Computed values

DFT (r2SCAN) predicts that NaLiBa2H6 in Pmmn has a ρ_calc of 2.98 g cm⁻³, an energy above the lowest-energy combination of other phases of 80 meV atom⁻¹ and an E_coh per atom of 2.56 eV atom⁻¹.
DFT (r2SCAN) predicts that Lu2AuO2F3 in R-3m has a ρ_calc of 9.01 g cm⁻³, an energy above the lowest-energy combination of other phases of 141 meV atom⁻¹ and an E_coh per atom of 5.87 eV atom⁻¹.
DFT (r2SCAN) predicts that monoclinic TiNb2O7 has a ρ_calc of 4.29 g cm⁻³, an energy above the lowest-energy combination of other phases of 21 meV atom⁻¹ and an E_coh per atom of 6.74 eV atom⁻¹. In experiments on it, the density is 4.34 g/cm³ (monoclinic).
DFT (r2SCAN) predicts that PbNb3S6 in P6_3/mcm has a ρ_calc of 5.12 g cm⁻³, an energy above the lowest-energy combination of other phases of -52 meV atom⁻¹, an E_coh per atom of 5.22 eV atom⁻¹ and a Fermi-level density of states of 0.30 per eV per atom.
r2SCAN+rVV10 predicts that ScPS4 in C2/m has a ρ_calc of 2.50 g cm⁻³, an energy above the lowest-energy combination of other phases of 14 meV atom⁻¹ and an E_coh per atom of 4.42 eV atom⁻¹.
DFT (PBEsol) predicts that cubic Laves phase ZrV2 has a ρ_calc of 6.72 g cm⁻³ and a Fermi-level density of states of 1.74 per eV per atom. Experimentally, it has a density of 6.4 g/cm³.
DFT (r2SCAN) predicts that NaZnPO4 in P2_1/c has a ρ_calc of 3.19 g cm⁻³, an energy above the lowest-energy combination of other phases of -37 meV atom⁻¹ and an E_coh per atom of 4.75 eV atom⁻¹.
r2SCAN+rVV10 gives KCu4As2 in R-3m a ρ_calc of 6.01 g cm⁻³, an energy above the lowest-energy combination of other phases of -22 meV atom⁻¹, an E_coh per atom of 3.59 eV atom⁻¹ and a Fermi-level density of states of 0.28 per eV per atom.
DFT (r2SCAN) gives AgNbF6 in R-3 a ρ_calc of 4.05 g cm⁻³, an energy above the lowest-energy combination of other phases of 5 meV atom⁻¹ and an E_coh per atom of 4.68 eV atom⁻¹.
r2SCAN+U predicts that GdVO4 in I41/a has a ρ_calc of 6.18 g cm⁻³ and an energy above the lowest-energy combination of other phases of 21 meV atom⁻¹. Experiment gives GdVO4 (zircon, I41/amd) a density of 5.48 g/cm³ (single crystal).
DFT (r2SCAN) predicts that Ba3SrCuO5 in Pmmn has a ρ_calc of 5.93 g cm⁻³, an energy above the lowest-energy combination of other phases of 21 meV atom⁻¹ and an E_coh per atom of 5.04 eV atom⁻¹.
r2SCAN+rVV10 gives ReBr4 in Cmmm a ρ_calc of 5.98 g cm⁻³, an E_coh per atom of 3.13 eV atom⁻¹ and a Fermi-level density of states of 0.199 per eV per atom. Measurements on ReBr4 (phase not stated) find a density of 5.47 g/cm³.
DFT (PBE) predicts that CrTiN2 in R-3m has a ρ_calc of 5.79 g cm⁻³, an energy above the lowest-energy combination of other phases of 42 meV atom⁻¹, an E_coh per atom of 6.06 eV atom⁻¹ and a Fermi-level density of states of 0.26 per eV per atom.
DFT (r2SCAN) gives Ba3Mn2Fe2O8 in P-4 a ρ_calc of 4.90 g cm⁻³ and an E_coh per atom of 5.23 eV atom⁻¹.
DFT (r2SCAN) predicts that Cu2MnVS4 in Pm has a ρ_calc of 4.51 g cm⁻³, an energy above the lowest-energy combination of other phases of 84 meV atom⁻¹, an E_coh per atom of 4.23 eV atom⁻¹ and a Fermi-level density of states of 0.14 per eV per atom.
r2SCAN+U predicts that Na3Mn2OsO6 in C2/m has a ρ_calc of 5.67 g cm⁻³ and an energy above the lowest-energy combination of other phases of 47 meV atom⁻¹.